At the ωB97M-V//r2SCAN+rVV10 with a CCSD(T) cluster correction level, the reaction SiH4(g) + H* → SiH3* + H2(g) (exchange with a surface group; the molecule's Si atom gives one of its own H atoms to the leaving group, and takes the surface's) at a surface Si atom that is rebonded to a step on H/Si(001)-(2×1) with rebonded SB-type steps (4.73 nm² surface cell) (remark: not checked against measurements) shows an Ea (relative to the adsorbed state) of 2.48 eV, a transition-state energy relative to the separated reactants of 2.23 eV, a reverse barrier from the adsorbed products of 2.43 eV and an energetic span of the reaction path, desorption included (largest rise from any state to a later one) of 2.48 eV.

According to HSE06-D3(BJ)//r2SCAN+rVV10, the reaction NH2* + tBuCOOH → O2CtBu* + NH3 (tBuCOOH = pivalic acid) on amorphous Si3N4 with 4.3 NH2 and 4.3 NH per nm² (1.16 nm² cell) (remark: r2SCAN+rVV10 missed its lab check on barriers; its edge-sharing tetrahedra may be unusually reactive; one patch of a glass that a learned potential made; the slab has a lower form) has an activation energy Ea referenced to the adsorbed state of 0.84 eV and a transition-state energy relative to the separated reactants of -0.25 eV.